{"formula": "Ge2SbSe3", "sg": "P21/m", "case": "sheet, 2 layers", "xc": "rVV10", "remark": "doubtful", "work function [eV]": 5.22}
{"formula": "(100)-oriented CaScSe2 surface", "sg": "P4/nmm", "case": "t_film = 4.0 Å", "xc": "vdW-DF3-opt2", "work function [eV]": 3.06}
{"formula": "(10-10)-oriented Rh2Au3Zn4 surface", "sg": "P-3m1", "case": "t_film = 14.8 Å", "xc": "r²SCAN+D3(BJ)+SOC", "work function [eV]": 4.64}
{"formula": "Pt5Ag6", "case": "slab cut parallel to the (100) plane, approx. thickness: 9 Å, orientation: {211} (parent cubic basis), substitution: Pd for outermost Pt", "xc": "HSE06 hybrid DFT", "work function [eV]": 4.67}
{"formula": "(100)-oriented Mg2LaPt2 surface", "sg": "I4/mmm", "case": "t_film = 8.1 Å", "xc": "DFT (PBEsol)", "work function [eV]": 3.56}
{"formula": "(010)-oriented Y3Ir surface", "sg": "Pnma", "case": "t_film = 13.8 Å", "xc": "DFT (PBEsol)", "work function [eV]": 2.85}
{"formula": "WMo3", "sg": "Fm-3m", "case": "(110) surface, 4.4 Å film", "xc": "MS1", "work function [eV]": 4.34}
{"formula": "(100)-oriented La2ScGe2 surface", "sg": "P4/mbm", "case": "t_film = 14.9 Å", "xc": "DFT-LDA", "work function [eV]": 2.72}
{"formula": "(100)-oriented Ca2Pd3 surface", "sg": "P4/mbm", "case": "t_film = 14.0 Å", "xc": "r²SCAN+rVV10+SOC", "work function [eV]": 3.23}
{"formula": "(010)-oriented In4Sn5 surface", "sg": "C2/m", "case": "t_film = 9.6 Å", "xc": "DFT (PBEsol)", "work function [eV]": 4.03}
{"formula": "Hf2IrSi2", "case": "slab cut parallel to the (100) plane, about 8 Å thick, orientation given in the ordered crystal's axes, with cobalt in place of the outermost iridium", "xc": "vdW-DF2", "remark": "doubtful", "work function [eV]": 4.48}
{"formula": "RhZn2Ga", "sg": "P63/mmc", "case": "(0001) surface, 7.9 Å film", "xc": "optB88-vdW", "work function [eV]": 4.47}
{"formula": "Ti2Ru4PtAl3", "sg": "R3m", "case": "(11-20) surface, 8.5 Å film", "xc": "r²SCAN+SOC", "work function [eV]": 4.68}
{"formula": "(110)-oriented Mn2Ga3 surface", "sg": "P4/m", "case": "t_film = 8.5 Å", "xc": "HISS", "work function [eV]": 4.06}
{"formula": "(110)-oriented V2RhPt3 surface", "sg": "Pmm2", "case": "t_film = 8.7 Å", "xc": "HISS", "work function [eV]": 5.03}
{"formula": "(100)-oriented BaCuGe3 surface", "sg": "I4mm", "case": "t_film = 6.8 Å", "xc": "HSE12s+SOC", "work function [eV]": 3.73}
{"formula": "Ca4ZrPd5", "case": "slab cut parallel to the (110) plane, approx. thickness: 10 Å, orientation: {110} (parent cubic basis), substitution: La for outermost Ca", "xc": "SG4", "work function [eV]": 2.79}
{"formula": "(10-10)-oriented beta-dichromium nitride surface", "sg": "P-31m", "case": "t_film = 4.1 Å", "xc": "HSE12s", "work function [eV]": 4.25, "experimental value": "Cr2N (P-31m): work function = 3.45 eV (film, 298 K, ion-plasma coating on steel, glow-discharge cleaned, contact potential difference)"}
{"formula": "(100)-oriented BaPdP surface", "sg": "I41md", "case": "t_film = 8.7 Å", "xc": "WC", "work function [eV]": 2.27}
{"formula": "V3Mo2Ru", "sg": "Cmmm", "case": "(010) surface, 6.4 Å film", "xc": "DFT (PBEsol)", "work function [eV]": 4.76}
{"formula": "NbWS2Te2", "sg": "Cm", "case": "two-dimensional structure, 2L", "xc": "r²SCAN+D3(BJ)", "remark": "doubtful", "work function [eV]": 5.09}
{"formula": "HfNbAg", "case": "slab cut parallel to the (100) plane, thickness of about 8 Å, with substitution of the outermost Ag by Cu", "xc": "DFT (PBEsol)", "work function [eV]": 3.74}
{"formula": "(100)-oriented CaRuNiGa2 surface", "sg": "I-4m2", "case": "t_film = 8.3 Å", "xc": "HSE06 hybrid DFT", "work function [eV]": 3.85}
{"formula": "MgIn2As2", "case": "(10-10) film, about 10 Å thick (on the ordered crystal's own axes), with Ga for the outermost In", "xc": "HSE03", "work function [eV]": 5.27}